Computed values

Task: estimate the r²SCAN result for CuNbF6 (P-31c).
Answer: electron effective mass 6.70 m_e

Q: What does r²SCAN give for Cu3Te2Se (Imm2)?
A: The number of electrons in occupied 4p states per Se atom is 4.8 and the band center ε_4p − EF of occupied Se states is -3.26 eV.

Task: estimate the r²SCAN result for BaMgAu4Sn2 (R-3m).
Answer: ħω_p (intraband, unscreened) 4.27 eV, smallest eigenvalue of the unscreened plasma frequency tensor 2.49 eV, lowest plasmon energy 10.94 eV, plasmonic quality factor −ε1/ε2 at 633 nm 0.43, solar absorptivity of the opaque material 33 % and T_lum (film thickness 10 nm) 26 %

Task: estimate the r2SCAN+U+rVV10 result for Ca3MnCl8 (R-3m).
Answer: mean Ca Bader volume 13.1 Å^3, mean Mn Bader volume 11.7 Å^3 and mean Cl Bader volume 32.6 Å^3

Q: What does r²SCAN give for WCo3 (I4/mmm)?
A: The position of the reflectivity dip is 550 nm and the dip reflectance is 57 %.

Task: estimate the r²SCAN result for RbBrF6 (R-3m).
Answer: compression modulus 18 GPa

Q: What does r2SCAN+U give for SrLaFe2O6 (P21/m)?
A: The partial DOS of Sr 4d states at EF per eV and Sr atom is 0.003, the partial DOS of La 5d states at EF per eV and La atom is 0.005, the partial DOS of La 4f states at EF per eV and La atom is 0.004, the partial DOS of Fe 3d states at EF per eV and Fe atom is 0.16 and the partial DOS of O 2p states at EF per eV and O atom is 0.15.

Q: What does r²SCAN give for VIrPd2 (Ama2)?
A: The plasma energy is 2.38 eV, the Fermi velocity vF (rms) is 1.86 ×10⁵ m/s, the resistivity–mean free path product (ρλ) is 17.7 ×10⁻¹⁶ Ω m², the lowest free-carrier plasma energy is 1.29 eV, the maximum Drude plasma frequency is 3.05 eV and the electrical resistivity times electron mean free path (ρ·λ) for transport along the best axis is 11.3 ×10⁻¹⁶ Ω m².